According to DFT-PBEsol, Zr3Nb2C4 in C2/m, #12 has an enthalpy of formation of -0.83 eV atom⁻¹.

At the rev-vdW-DF2 level, Zr2TiS2Se4 in P3m1 shows an enthalpy of formation of -1.38 eV atom⁻¹.

According to optPBE-vdW, Cs2LiInCl6 in Fm-3m, #225 has an enthalpy of formation of -1.90 eV atom⁻¹.

At the r2SCAN+rVV10 level, HgPbS in P3m1, #156 shows an enthalpy of formation of -0.34 eV atom⁻¹.

According to PET-OMat-S (machine-learned potential), SnSi2 in I4/mmm, #139 has an enthalpy of formation of 0.39 eV atom⁻¹.

At the SOGGA11 level, Ga2NP in Pmn2_1, #31 shows an enthalpy of formation of -0.14 eV atom⁻¹.

At the DFT-PBEsol level, In3Ga5C6 in Pm shows an enthalpy of formation of 0.76 eV atom⁻¹.

At the MS1 level, Al2GeSe in I-42d, #122 shows an enthalpy of formation of -0.42 eV atom⁻¹.

At the DFT-HSE06 level, Hf2RhCu3Al2 in P3m1 (remark: doubtful: it includes the strain energy of another functional's geometry) shows an enthalpy of formation of -0.53 eV atom⁻¹.

At the DFT-HSE06 level, Sr2Ag2ZrSe4S in Cm, #8 shows an enthalpy of formation of -1.41 eV atom⁻¹.

According to PET-MAD-S 1.6 (machine-learned potential), Ti2C in P-3m1, #164 has an enthalpy of formation of -0.80 eV atom⁻¹.

At the SCAN level, BaSnCl4 in P4/mmm, #123 shows an enthalpy of formation of -1.99 eV atom⁻¹.

According to WC, graţianite (MnBi2S4) (spins ferromagnetic) (remark: doubtful: it includes the strain energy of another functional's geometry) has an enthalpy of formation of -0.47 eV atom⁻¹.

According to DFT (LDA), Ga4AlAs2Sb3 in Imm2, #44 (remark: doubtful: it includes the strain energy of another functional's geometry) has an enthalpy of formation of -0.20 eV atom⁻¹.

At the DFT-PBEsol level, In3B2P5 in R-3m, #166 shows an enthalpy of formation of 0.32 eV atom⁻¹.

According to DFT-r2SCAN, Ni5GeAs in P4/mmm, #123 has an enthalpy of formation of -0.24 eV atom⁻¹.

At the MACE-MPA-0 (machine-learned potential) level, NaBaZrNbO6 in F-43m, #216 shows an enthalpy of formation of -2.96 eV atom⁻¹.

At the DFT (LDA) level, CuIn3Sb2Se2 in P-4m2 (remark: doubtful: it includes the strain energy of another functional's geometry) shows an enthalpy of formation of -0.18 eV atom⁻¹.

According to DFT-HSE06, Ba4Mg3Cd in P4/mmm has an enthalpy of formation of -0.12 eV atom⁻¹.

According to SevenNet-l3i5 (machine-learned potential), YInHf2O7 in Imma has an enthalpy of formation of -3.01 eV atom⁻¹.

According to PET-MAD-S 1.6+D3(BJ) (machine-learned potential), K6GaBAs4 in C2, #5 has an enthalpy of formation of -0.53 eV atom⁻¹.

At the PET-OMat-S (machine-learned potential) level, La2ScInN in P4/mmm shows an enthalpy of formation of -0.91 eV atom⁻¹.

At the mBEEF level, In4NP2As in P3m1, #156 (remark: doubtful: it includes the strain energy of another functional's geometry) shows an enthalpy of formation of -0.09 eV atom⁻¹.

At the DFT-HSE06 level, TiFe2In in P4/mmm, #123 (remark: doubtful: it includes the strain energy of another functional's geometry) shows an enthalpy of formation of -0.08 eV atom⁻¹.